First-principles data

* amorphous indium gallium zinc oxide with an atomic ratio of In:Ga:Zn = 3:1:2, Ga atom (bonded to 5 O; 3.90 Å from the defect) at an O vacancy with one H 3.3 Å away (charge -1; as H on metal; the missing O was bonded to 3 In and 1 Zn; the metals nearest to the vacant site are In at 1.7 Å, In at 2.1 Å, In at 2.5 Å, In at 2.7 Å and Zn at 3.7 Å): r2SCAN meta-GGA (remark: not checked against measurements; a learned potential made the glass; it may ionize in a larger cell; metals trap two of the electrons, and in HSE06 such forms are almost never as stable as charge +1; without the cell's charged background, about 0.2 eV higher per unit of positive charge; with the core hole its sign may differ) initial-state contribution to the Ga 1s binding energy shift from the average over Ga atoms in the defect-free film 0.07 eV, initial-state Ga 1s core-level binding energy shift relative to the same atom in the defect-free structure 0.01 eV
* cyclo[CCCH2CH2CCCH2CH2]* → cyclo[CCCH2CH2CCCH2CH]* + H* on Ir(100): harmonic transition-state theory on r2SCAN+rVV10//rev-vdW-DF2 (remark: the same calculation in rev-vdW-DF2 missed its lab check on barriers) log10 of the forward rate constant in s⁻¹ at 200 °C 7.8, log10 of the forward rate constant in s⁻¹ at 300 °C 8.8, log10 of the forward rate constant in s⁻¹ at 400 °C 9.4, log10 of the reverse rate coefficient in s⁻¹ per surface site at 300 °C, for unit coverages of the reacting species 5.0
* HfC (hafnium monocarbide) (Fm-3m, cubic), vacancy-mediated migration of Ir, substitutional on the C site, paired with V_C: r2SCAN meta-GGA Bader charge on Ir in the most stable configuration -1.74 e, Ir magnetic moment in the lowest-energy configuration 0 μ_B, ΔV_rel (ground state) 17.3 Å3, nearest iridium-hafnium separation in the lowest-energy state 2.45 Å
* Ru (ruthenium metal) (P63/mmc, hexagonal), Mn_Ru-H_i pair, supercell of 96 sites, pair distance 3.55 Å, 2 shared host neighbours, H with 6 neighbouring Ru: r2SCAN meta-GGA closest H-Ru contact 1.92 Å
* Si(111) with a single hydrogen atom chemisorbed on each first-layer silicon atom, etch step (*Si)GeI3 + H2O(g) → *SiH + GeI3(OH)(g) (H2O breaking the last Ge-Si back bond), 1.15 nm² surface cell: RPBE//r2SCAN+rVV10 (remark: not checked against measurements) adsorption energy E_ads before reaction (negative = exothermic) 0.03 eV, ΔE (separated reactants → separated products) -0.24 eV, ΔE_rxn from isolated reactants to adsorbed products (before desorption) -0.03 eV, desorption energy of the gas-phase product -0.21 eV
* monoclinic ZrO2 (P21/c), Ir on Zr's site, net spin 2 μB at charge +1 and 1 μB at charge 0: HSE06 hybrid DFT (remark: the spin is unsure; the host also self-traps holes; such barriers missed their lab check, and real ones can be far lower) Marcus barrier for hole capture in charge state 0 0.24 eV
* the aqueous cleavage of the Ge-Si bond of Ge(OH)F2-SiH3 (a cluster model of SiGe) by HF, 3 further explicit waters, etchant at 1 mol/L, associative path: B3LYP-D4/C-PCM (remark: this method missed its lab check; ωB97M-V's barriers for Ge and SiGe are far above those from measured etch rates) Gibbs free energy increase at 25 °C between the two points that define the ωB97M-V barrier 203.4 kJ mol⁻¹
* SiC (silicon carbide) (F-43m, cubic), under (110)[001] shear, all other stress components relaxed: RPBE (remark: not checked against measurements) γ_eng at τ_peak 26.2 %
* gaseous Pd(allyl)2, name: bis(allyl)palladium: binary-encounter-Bethe (BEB) theory on G0W0 levels//ωB97X-D3(BJ) (remark: not checked against measurements) 50 eV total electron ionisation (EI) cross-section 22.9 Å², 70 eV total electron ionisation (EI) cross-section 23.9 Å², 100 eV total electron ionisation (EI) cross-section 23.2 Å², 200 eV total electron ionisation (EI) cross-section 18.4 Å², 500 eV total electron ionisation (EI) cross-section 10.9 Å², 1000 eV total electron ionisation (EI) cross-section 6.60 Å²
* amorphous In-Ga-Zn oxide (In:Ga:Zn = 1:1:4), In atom (neighbours O at 2.08, 2.13 and 2.14 Å; nearest metal Zn at 2.78 Å; 2.48 Å from the defect) with the most spin in its sphere at an O vacancy holding one H (charge 0; as H on metal; the missing O was bonded to 1 In and 2 Zn; nearest metals Zn at 1.6 Å, In at 2.1 Å, In at 2.5 Å, Ga at 3.0 Å and Zn at 3.0 Å): LAK on r2SCAN geometries (remark: a learned potential made the glass; this form is never the stable one in HSE06) Ns↑ − Ns↓ in the atom's PAW sphere 0.230 electrons, p-electron spin moment of the atom within its PAW sphere 0.114 electrons, atomic d spin population ρd within the PAW radius -0.013 electrons
* gas-phase reaction Ta(CF3)Cl4 → TaCl4 + CF3: a collision-limit estimate on PBE0-D3(BJ) (remark: not checked against measurements) log10(k∞,max/s⁻¹) at 200 °C -1.3, log10(k∞,max/s⁻¹) at 300 °C 2.3
* layered hexagonal ZnO with La donors on 4.17% of the cation sublattice and compensating metal-site vacancies on 2.08% of it, flat layers imposed, zero pressure, one Zn45La2O48 SQS: r2SCAN+rVV10 (remark: not checked against measurements) unit-cell parameter a 3.433 Å, c-axis lattice constant 4.473 Å
* WS2, recoiling S atom, 2H polytype, bonded to 3 W, 150-atom cell at 0 K, at r2SCAN+rVV10's lattice, kicked about 3° off [0001], 47° from pointing at a bonded neighbour, on a line that passes 0.2 Å from the S atom 3.1 Å ahead, one trajectory after a recoil of 35.7 eV: r2SCAN molecular dynamics (remark: may be off, as a trajectory didn't conserve energy well) recoil atom kinetic energy after 38.94 fs 3.89 eV, recoil atom kinetic energy after 59.87 fs 1.09 eV, recoil atom kinetic energy after 87.72 fs 1.06 eV, recoil atom kinetic energy after 132.47 fs 3.45 eV, recoil atom kinetic energy after 196.49 fs 5.21 eV, recoil atom kinetic energy after 296.44 fs 0.44 eV
* Sn–O bond cleavage in Sn(OH)2F-OSn(OH)3 (a cluster model of SnO2) by H2O2 in aqueous solution with the reagent's O–O bond left intact, 3 additional explicit water molecules, 1 M etchant, alternative to the lowest pathway found, incoming group binds to the metal first: ωB97M-V/SMD//B3LYP-D4 (remark: this method missed its lab check; the metal has fewer neighbors than in many solids, so may react far more easily than its film; the metal may hold too few waters; ωB97M-V's barriers on metals are below measured ones; forms with a further bridge, which can be much lower, were left out) free energy of activation ΔG_act (25 °C, max. rise from reactants or any prior minimum) 63.7 kJ mol⁻¹
* oxygen vacancy near the interface of (0001)-oriented Al0.25Ga0.75N with Al2O3, 2.7 Å into the amorphous Al2O3 from interface 1, the Ga face, (0001), of Al0.25Ga0.75N against Al2O3, total charge +2, reaction: H in the O vacancy + H on a nearby anion → the vacancy + H2: HSE06 + transition-state theory with a kT/h prefactor (remark: one path at one site in one model; not checked against measurements) log10 kf (kf in s⁻¹, ZPE-corrected) at 125 °C -1.1, log10 kf (kf in s⁻¹, ZPE-corrected) at 400 °C 4.8
* bixbyite yttrium(III) oxide, point defect Cl_O, charge 0, spin 1/2, about C1 symmetry, nucleus: Y with 5 O at 2.18 to 2.44 Å and 1 Cl at 2.64 Å, with the most spin: DD-PBE0 on HSE06 geometries atomic spin population (Voronoi partitioning) 0.269 electrons